Simulation summary

bixbyite yttrium(III) oxide, Si replacing Y adjacent to Hf replacing Y, net charge 0, at the Y lattice position having 6 O atoms 2.25 to 2.33 Å away | DFT-r2SCAN (remark: such values missed their lab check) | initial-state O 1s binding-energy shift from the perfect crystal (one atom 2.0 Å from the defect's centre): -0.16 eV | initial-state O 1s binding-energy shift from the perfect crystal (one atom 2.1 Å from the defect's centre, the lower in value of 2 sorts there): 0.70 eV | initial-state O 1s binding-energy shift from the perfect crystal (one atom 2.1 Å from the defect's centre, the higher in value of 2 sorts there): 0.78 eV | initial-state O 1s binding-energy shift from the perfect crystal (one atom 2.2 Å from the defect's centre): -0.38 eV | initial-state O 1s binding-energy shift from the perfect crystal (one atom 2.6 Å from the defect's centre): 0.75 eV | initial-state O 1s binding-energy shift from the perfect crystal (one atom 3.0 Å from the defect's centre): -0.63 eV
rutile GeO2 in P42/mnm, Ir on Ge's site, charge -1 | DFT-r2SCAN (remark: such values missed their lab check) | initial-state O 1s binding-energy shift from the perfect crystal (mean over 4 atoms 2.0 Å from the defect's centre, the lower in value of 2 sorts there): -0.63 eV | initial-state O 1s binding-energy shift from the perfect crystal (mean over 2 atoms 2.0 Å from the defect's centre, the higher in value of 2 sorts there): -0.39 eV | initial-state Ge 2p binding-energy shift from the perfect crystal (mean over 2 atoms 2.9 Å from the defect's centre): -0.57 eV | initial-state O 1s binding-energy shift from the perfect crystal (mean over 4 atoms 3.3 Å from the defect's centre): -0.26 eV | initial-state Ge 2p binding-energy shift from the perfect crystal (mean over 3 atoms 3.4 Å from the defect's centre): -0.36 eV
HfZrO4 (HZO) in Pc, No. 7, O self-interstitial adjacent to Ta replacing Hf, polar o-phase, (001) planes stacked Hf/Zr/Hf/Zr, q = +1, O site with 2 × d(Zr–O) of 2.04–2.16 Å and 1 × d(Hf–O) of 2.13 Å | DFT-r2SCAN (remark: such values missed their lab check) | initial-state O 1s binding-energy shift from the perfect crystal (one atom 3.2 Å from the defect's centre, the lower in value of 2 sorts there): 0.24 eV | initial-state O 1s binding-energy shift from the perfect crystal (one atom 3.2 Å from the defect's centre, the higher in value of 2 sorts there): 0.64 eV | initial-state O 1s binding-energy shift from the perfect crystal (one atom 3.3 Å from the defect's centre): 0.12 eV | initial-state O 1s binding-energy shift from the perfect crystal (one atom 3.4 Å from the defect's centre): 0.55 eV | initial-state O 1s binding-energy shift from the perfect crystal (mean over 2 atoms 3.8 Å from the defect's centre): 0.03 eV